Task: estimate the detailed balance with unit sticking on r2SCAN+rVV10//rev-vdW-DF2 result for SiH3OH/RuSi(110) (CsCl-type, Ru/Si-terminated) (remark: the same calculation in rev-vdW-DF2 missed its lab check on binding energies).
Answer: log10 k_des (s⁻¹) at 200 °C -3.8, log10 k_des (s⁻¹) at 300 °C -0.2 and log10 k_des (s⁻¹) at 400 °C 2.3

Task: estimate the HSE06 result for O2 as a molecular interstitial in an amorphous oxide with cation composition In:Zn = 1:1 (sites beside voids, averaged) (remark: a learned potential made the glass; not checked against measurements, and a related check on crystals missed; the sites that gave a value needn't be typical).
Answer: charge-state transition level (0/1-) under the CBM 0.51 eV

Q: What does r2SCAN+rVV10 give for the reaction O-H* + MoO2Cl2 → O-MoO2Cl* + HCl (first ligand exchange) on GaN(0001), with OH on three in four of the top Ga atoms and H2O on the rest (1.05 nm² supercell) (remark: other bonds change too; the polar slab has an unscreened field)?
A: The Bader partial charge of the reacting hydrogen atom at the transition state is 0.48 e, the Bader partial charge of the reacting molybdenum atom at the transition state is 2.61 e and the Bader partial charge of the reacting chlorine atom at the transition state is -0.54 e.

Task: estimate the ωB97X-D3(BJ) result for gaseous CBrI2⁻ (singlet, anion of: bromodiiodomethyl radical).
Answer: harmonic normal-mode frequency no. 1 of 6 counted from the lowest 105 cm-1, harmonic normal-mode frequency no. 2 of 6 counted from the lowest 117 cm-1, harmonic normal-mode frequency no. 3 of 6 counted from the lowest 158 cm-1, harmonic normal-mode frequency no. 4 of 6 counted from the lowest 434 cm-1, harmonic normal-mode frequency no. 5 of 6 counted from the lowest 507 cm-1 and harmonic normal-mode frequency no. 6 of 6 counted from the lowest 519 cm-1

Task: estimate the r2SCAN+rVV10 result for the reaction Si-CH3 + H2 → Si-H + CH4 of one molecule with one Si-CH3 bond in OSG network (SiCOH) of composition Si22C22O33H66 with as many CH3 groups as silicon atoms (a single 1.85 Å bond, picked for its low TS energy, between the attacked Si (bound to 2 O, 2 C) and the leaving C (bound to 3 H, 1 Si, angles to the bond 111°, 111°, 113°)) (remark: the glass is a bond-switching model).
Answer: ZPVE contribution to the reactant-complex energy (w.r.t. the infinitely separated molecule and glass) 0.04 eV and ZPVE correction to the reaction energy (free molecule and guest-free glass as reactants, by-product released to the gas phase) 0.19 eV

Q: What does HSE06 on r2SCAN geometries give for an In atom (with a share of the trapped electrons; neighbours O at 2.09, 2.12, 2.14 and 2.23 Å; nearest metal In at 2.77 Å; 5.63 Å from the defect) at interstitial H (charge -1; as a hydroxyl; nearest metals Zn at 2.4 Å, Zn at 2.4 Å, Ga at 2.5 Å, In at 2.9 Å and Ga at 2.9 Å) in amorphous InGaZnO4 with a low mass density of 5.53 g cm⁻³ (remark: such values missed their lab check, which had only other elements; a learned potential made the glass; metals trap two of the electrons, and in HSE06 such forms are almost never as stable as charge +1; includes a lasting rearrangement of the glass)?
A: The ¹¹⁵In quadrupolar coupling constant C_Q is 416 MHz and the electric field gradient asymmetry parameter is 0.29.

Q: What does ωB97M-V//ωB97X-D3(BJ) give for gaseous MoO2Cl2(py) (name: dichlorodioxo(pyridine)molybdenum)?
A: The chlorine 3p content of the orbital vacated by vertical electron removal is 89 %, the nitrogen 2p content of the orbital vacated by vertical electron removal is 5 % and the root-mean-square radius of the orbital emptied on vertical ionisation is 2.2 Å.

Q: What does r2SCAN-D4/SMD//B3LYP-D4 give for the reaction of the HF2⁻ anion with SiF3–OSiF3 (model compound for SiO2) that cleaves the Si–O linkage in water (associative pathway, 3 additional explicit waters, etchant concentration 1 mol/L) (remark: this method missed its lab check; no saddle was found, so a constrained structure stands in for it)?
A: The Gibbs free energy difference ΔG at 25 °C of transition state 1 (Si-O formation accompanied by H transfer) with respect to the sum of the isolated reactants is 51.4 kJ/mol.

Q: What does RPBE//rev-vdW-DF2 give for CoCp(CO) adsorbed on Co/Si-terminated CoSi2(110) (remark: the same calculation in rev-vdW-DF2 missed its lab check)?
A: The formation energy referenced to solid Co and gas-phase CH4, H2O and H2 is 7.38 eV.

Q: What does r2SCAN+rVV10 give for the reaction HBr(g) → HBr(surface, split or whole) on surface obtained by adsorbing 3.4 HBr per nm² on the bare (101) face of anatase TiO2 (1.16 nm² supercell) (remark: not checked against measurements)?
A: The coverage-averaged reaction energy, 0 → this coverage is -1.29 eV and the mean reaction energy between 2.6 nm⁻² and this coverage is -1.34 eV.

Task: estimate the HSE06 + transition-state theory with r2SCAN prefactors result for O vacancy in amorphous In–Ga–O with a cation ratio In:Ga of 1:1 (realization no. 2 of the 180-atom cell) (remark: a learned potential made the glass; not checked against measurements; corrected for the glass's own relaxation).
Answer: Ea(D) of the defect (q = +2, 100–400 °C) 1.18 eV and log10 D0 (cm²/s), q = +2, 100–400 °C -1.7

Q: What does r2SCAN+rVV10 give for P6_3mc AlN ((0001) film, biaxial in-plane strain of -2%)?
A: The mean Al charge state from Bader partitioning, positive for electron loss is 2.50 e and the mean N charge state from Bader partitioning, positive for electron loss is -2.50 e.

Task: estimate the ωB97M-V//ωB97X-D3(BJ) result for the gas-phase dissociative electron attachment e⁻ + TeF4 → TeF3 + F⁻ (remark: not checked against measurements).
Answer: 0 K thermochemical limit for the reaction 0.99 eV

Q: What does B3LYP-D4/C-PCM with no outer waters give for [Bi(SO4)(H2O)6]+ in water (capped trigonal prismatic, singlet, ligand bound by 1 sulfuryl O; ligand, in any protonation state: sulfate)?
A: The highest harmonic frequency is 3823 cm-1.

Task: estimate the HISS result for C at an interstitial site in β-Si3N4 (overall spin moment 1 μB when the defect charge is -1, 0 μB when it is -2, metastable arrangement when it is -2) (remark: such values missed their lab check).
Answer: E_rel (q = -1, from the q = -2 geometry) 1.80 eV and E_rel (q = -2, from the q = -1 geometry) 1.11 eV

Q: What does optB88-vdW//rev-vdW-DF2 give for the splitting of surface-bound SiH into hydrogen and silicon adatoms on the (110) face of molybdenum already carrying 7.1 SiCl per square nanometer (supercell area of 1.12 nm²) (remark: the same calculation in rev-vdW-DF2 missed its lab check on clean surfaces' barriers; the barrier may be far too high, as the top wasn't joined to the reactant; no saddle, as the path falls straight to the products)?
A: The energy barrier of the proposed pathway from the adsorbed reactant is 1.76 eV and the highest energy on the proposed pathway, referenced to products adsorbed on separate slabs is 1.04 eV.

Q: What does HSE06 on r2SCAN geometries give for an O atom (bonded to 3 In and 1 Ga; 3.91 Å from the defect) at an O vacancy (charge +2; the missing O was bonded to 4 In and 1 Ga; nearest metals Ga at 2.2 Å, In at 2.2 Å, In at 2.4 Å, In at 2.5 Å and In at 2.6 Å) in amorphous In-Ga-O with In:Ga = 3:1 (remark: such values missed their lab check; a learned potential made the glass; includes a lasting rearrangement of the glass; the sign means little, as η is near 1)?
A: The ¹⁷O NMR quadrupolar coupling parameter C_Q is 3.34 MHz.

Task: estimate the harmonic transition-state theory on optB88-vdW//rev-vdW-DF2 result for the reaction Ti(N(CH3)2)2Cl* + AlH(CH3)2Cl* → TiH(N(CH3)2)2Cl* + Al(CH3)2Cl* on Al-terminated γ-TiAl(110) (remark: the same calculation in rev-vdW-DF2 missed its lab check on barriers; a bond is so stretched that an adsorbate may be little more than its pieces; the barrier may be far too high, as the path may not begin at the reactant's lowest pose).
Answer: 200 °C forward rate constant per site at unit coverages, log10(k/s⁻¹) 4.6, 300 °C forward rate constant per site at unit coverages, log10(k/s⁻¹) 5.9 and 400 °C forward rate constant per site at unit coverages, log10(k/s⁻¹) 6.9

Q: What does LAK on r2SCAN geometries give for an O atom (bonded to 3 Ga and 1 Zn; 2.71 Å from the defect) at an O vacancy (charge +2; the missing O was bonded to 1 In, 1 Ga and 1 Zn; nearest metals Zn at 1.7 Å, Ga at 2.0 Å, In at 2.3 Å, Ga at 2.6 Å and Ga at 2.8 Å) in amorphous In-Ga-Zn-O (In:Ga:Zn = 1:3:2) (remark: such values missed their lab check; a learned potential made the glass)?
A: The ¹⁷O NMR quadrupolar coupling parameter C_Q is 2.67 MHz.

Q: What does r2SCAN+rVV10 give for the etch step (*Si)2Si(OH)2 + H2O(g) → (*Si)Si(OH)3 + *SiH (H2O breaking the Si-Si back bond; once the site has reacted with 1 H2O) on (100) surface of Si0.5Ge0.5 in the 2×1 reconstruction with one H at each end of every dimer (Si site, nearest neighbors before the step: O 1.64 Å, O 1.65 Å, Si 2.36 Å, Si 2.36 Å, bond broken: 2.36 Å, cell area: 1.22 nm²) (remark: its k-points omit Γ, so the gap may be too wide; one random arrangement of the alloy)?
A: The calculated initial thin-slab band gap including surface states is 1.71 eV, the calculated HOMO–LUMO gap of the thin slab at the transition state, including surface states is 1.40 eV and the calculated E_gap (thin slab, incl. surface states, products adsorbed) is 1.80 eV.

Task: estimate the r2SCAN result for the P-4m2 phase of Si3Ge with arsenic substituted for 6.25% of its germanium atoms (7.5×10²⁰ dopants per cm³) (chemically ordered alloy, periodic neutral impurities, r2SCAN lattice of the undoped host, spin-orbit coupling neglected) (remark: the same calculation in HSE06 missed its lab check; the sampled k-points may miss some valleys).
Answer: electron effective mass from the plasma frequency (undoped host in jellium, same n) 0.444 m_0 and bare plasma frequency ωp of the dopant-free host with equally many electrons in jellium 1.53 eV

Q: What does rev-vdW-DF2 give for a single Si_Al defect in the first atomic layer of Al3Sc(111) (Al/Sc termination) (remark: this method missed its lab check on pure metals)?
A: The substitution energy E_sub (Si on the Al site, elemental solid reference states) is -0.17 eV and the solute segregation energy (zero at the corresponding site 4.9 Å deep, negative where this site is more stable) is -0.27 eV.

Task: estimate the transition-state theory on optB88-vdW//r2SCAN+rVV10 result for the reaction O-H* + HfCl4 → O-HfCl3* + HCl on amorphous-like RuO2 layer on Ru(0001) with 3.8 surface OH per nm² (modelling Ru's native oxide) (in-plane cell area 1.57 nm², pressure of the gas 10 Pa) (remark: r2SCAN+rVV10 missed its lab check on sticking probabilities; a structure isn't fully relaxed; its electronic state is in doubt; one patch of a glass that a learned potential made; with estimated vibrations).
Answer: decadic logarithm of the reverse reaction rate constant, k in s⁻¹, at 250 °C 12.5 and log10 of the reactive sticking coefficient at 250 °C 0.0

Task: estimate the transition-state theory on CCSD(T)//PBE0-D3(BJ) result for the gas-phase reaction SiMe3(NHSiMe3) + HF → SiMe3F + SiMe3(NH2) (remark: not checked against measurements; the barrier from the reactants' complex may be much higher).
Answer: log10 k_eff (s⁻¹) per molecule at 100 Pa co-reactant pressure and 200 °C -4.1, log10 k_eff (s⁻¹) per molecule at 100 Pa co-reactant pressure and 300 °C -3.0 and log10 k_eff (s⁻¹) per molecule at 100 Pa co-reactant pressure and 400 °C -2.3